Within scalar-relativistic Hartree-Fock, an isolated neutral C–Cl atom pair (lowest electronic state found, unrestricted calculation) (remark: unlike r2SCAN's) is found to have a net number of unpaired electrons at 0.25 Å of 3. Within HSE06 hybrid DFT, interstitial Mg in zinc-blende GaP (F-43m) (remark: a lower state may be missing; this method missed its lab check) is found to have a most positive thermodynamically stable charge state of 2 e and a lower limit of the stable charge states of 0.00 e. Within HSE06 hybrid DFT, polar orthorhombic (Pca21) Hf0.5Zr0.5O2 with Te on 12.5% of the cation sites (stress-free, one quasi-random Hf14Zr14Te4O64 cell, single domain, axis 1 the long one and 3 along the polarization as counted from fluorite) (remark: not checked against measurements) is found to have a C$_{44}$ of 92 GPa, a C$_{55}$ of 88 GPa and a C$_{66}$ of 91 GPa. Within transition-state theory on r2SCAN+rVV10, the reaction [C4H9S]* + HfCl4 → Cl* + [C4H9S]HfCl3 at a full inhibitor layer of butanethiol (bound by BuSH → C4H9S* + ½ H2; 5.7 per nm²), less one molecule per cell, on clean (0001) surface of ruthenium (lateral cell area 1.57 nm², under 10 Pa of gas) (remark: not checked against measurements; from a constrained structure, not a true saddle; the separated products may be too high; the top may be a constrained point on the way into the layer; with estimated vibrations) is found to have a log10(net TOF / s⁻¹) at 150 °C, without competing reactions of -10.6, a log10(net TOF / s⁻¹) at 250 °C, without competing reactions of -8.5 and a log10(net TOF / s⁻¹) at 350 °C, without competing reactions of -7.1. Within B3LYP-D4/C-PCM with 12 explicit outer waters, [HfF$_{5}$(OH)]²⁻ in aqueous solution (singlet with an octahedral ligand arrangement) is found to have a mean Hf–F bond distance of 2.049 Å, an average hafnium–hydroxide bond distance of 2.048 Å, a number of hydrogen bonds accepted from the solute by outer-shell water molecules of 1 and a total number of HBs accepted from the outer solvating waters of 9. Within r2SCAN meta-GGA, N at the coincidence interface of Ru(0001) with β-Si3N4(0001) (most stable interstitial site, one solute atom per 1.58 nm², matched at 25:3 surface cells, rotated by 30°, Si3N4 strained by 2.6% and 2.6%) (remark: not checked against measurements; an idealized interface, with no sites tried inside the Si3N4) is found to have an energy change on moving the solute from an interstitial site in bulk Ru to the segregation site of -2.43 eV. Within transition-state theory on ωB97M-V//r2SCAN+rVV10, (2,4-dimethylpentadienyl)(ethylcyclopentadienyl)ruthenium adsorbed on a full inhibitor layer of butylphosphonic acid (bound by BuPO3H2 + OH* → PC4H10O3* + H2O; 3.4 per nm²) on amorphous SiO2 with 4.1 OH per nm² (1.45 nm² cell, gas at 10 Pa) (remark: not checked against measurements; one patch of a glass that a learned potential made; the slab has a lower form; with estimated vibrations) is found to have a log10 θ$_{eq}$ of the intact molecule at 250 °C, neglecting reactions of -7.5. The S adatom on the (100) surface of Cu (Fm-3m) ((9 -1 1) vicinal without reconstruction, 11.4 Å wide terraces separated by steps running along [011], step-bound S with bonds to 2 edge Cu and 2 terrace Cu, S–S spacing 7.6 Å along the step) was studied in r2SCAN+rVV10 on rescaled PBEsol geometries (remark: not checked against measurements), where its E − E(most stable terrace site) equals 0.00 eV.